r²SCAN+rVV10 predicts that MoCu (space group R-3m) has an electronic density of states near the Fermi level (within about 0.2 eV) of 0.685 states/eV per atom and a Fermi-surface average of v_F of 6.100 10⁵ m/s.

DFT (PBEsol) gives ordered HgSe0.5Te0.5 (space group P3m1, no. 156) (+3% [11-20] uniaxial strain, lateral dimensions fixed) an average nearest-neighbor distance of 2.718 angstrom, a d_min(Hg–first shell) of 2.677 angstrom and a maximum distance from Hg to its first-shell neighbors of 2.844 angstrom.

DFT (r2SCAN) predicts that Hf2Ni2Sn (space group P4/mbm) has an electronic density of states near the Fermi level (within about 0.2 eV) of 0.385 states/eV per atom.

DFT (LDA) gives ordered Al0.75Ga0.25Te (space group I422, no. 97) a theoretical band gap of 0.00 eV.

LAK predicts that zinc-blende CdO (under biaxial strain of +0.75% in the (001) plane) (remark: doubtful: the differences between the cells may be largely numerical noise or rounding) has an elastic strain energy of 1.024 meV atom⁻¹.

DFT (PBEsol) gives VTa (space group P-3m1, no. 164) an electronic density of states near the Fermi level (within about 0.2 eV) of 1.570 states/eV per atom and a Fermi-surface average of v_F of 2.330 10⁵ m/s.

DFT (PBEsol) gives TiVO4 (space group Pmmm) (remark: doubtful: it includes the strain energy of another functional's geometry) a ΔH_f of -2.76 eV atom⁻¹.

PET-MAD-S 1.6 (machine-learned potential) predicts that diamond-cubic Ge (8 GPa) has an isotropic shear modulus μ (Hill approximation) of 40.56 GPa, a Young's modulus E in the Hill approximation of 107.7 GPa, a stiffness matrix element C11 of 141.5 GPa, a stiffness matrix element C12 of 86.03 GPa and a stiffness matrix element C44 of 52.34 GPa. As measured, Ge (Fd-3m) at ambient pressure has a shear modulus of 55 GPa (polycrystal, 298 K), a Young's modulus of 133 GPa (single crystal, 298 K, whisker, along its axis) and a C44 of 66.7 GPa (300 K). As measured, Ge (cubic, Fd-3m) at ambient pressure has a C12 of 48 GPa (single crystal, 298 K). As measured, Ge (diamond, Fd-3m) at ambient pressure has a C11 of 129.2 GPa (single crystal).

DFT (PBEsol) gives β-MoGe2 (space group I4/mmm) (-0.5% biaxial strain in the (001) plane) an electronic density of states near the Fermi level (within about 0.2 eV) of 0.241 states/eV per atom, a Fermi-surface average of v_F of 4.053 10⁵ m/s, an elastic strain energy of 1.046 meV atom⁻¹ and a ⟨σ_∥⟩ (tension positive) of -2.087 GPa.

PBE+D3(BJ) gives TiMo2VTe8 (space group Pm) (-2.4% biaxial strain in the (001) plane) an electronic density of states near the Fermi level (within about 0.4 eV) of 0.518 states/eV per atom, an elastic strain energy of 14.07 meV atom⁻¹ and a ⟨σ_∥⟩ (tension positive) of -3.338 GPa.

PW91 gives ordered GeS0.5Se0.5 (space group R-3m, no. 166) an average volume per atom of 22.1 Å³/atom.

DFT (LDA) predicts that ZnTiWO6 (space group Cm, no. 8) (uniaxially strained by -1% along [100]) has a unit-cell parameter a of 9.401 angstrom, a unit cell dimension b of 3.705 angstrom, a c-axis length of 6.370 angstrom, a theoretical density of 6.429 g/cm^3, an average nearest-neighbor distance of 1.821 angstrom and a d_min(O–first shell) of 1.747 angstrom.